Simulation summary

Sr2Bi2O2Te3 (C2/m), point defect V(Te)^×, 4i site at (0.37, 0, 0.28), Te-rich conditions / r²SCAN+rVV10 / E_f: 1.99 eV
3C-SiC, point defect Si(i) / r²SCAN with HSE06 band edges (remark: further charges may be stable) / number of unpaired electrons per defect of charge +4: 0.00 / number of unpaired electrons per defect of charge +3: 1 / number of unpaired electrons per defect of charge +2: 0.00 / number of unpaired electrons per defect of charge 0: 0.00
2H-WSe2, point defect F(Se) / HSE06 hybrid DFT / E(+1/0) - E_VBM: 0.74 eV / E_CBM - E(+1/0): 0.78 eV / E(0/-1) - E_VBM: 1.44 eV / E_CBM - E(0/-1): 0.08 eV
ScxMn1−xB2 (x = 0.5) (P6/mmm), chemically disordered alloy / r2SCAN meta-GGA / average volume per atom: 9.1 Å³/atom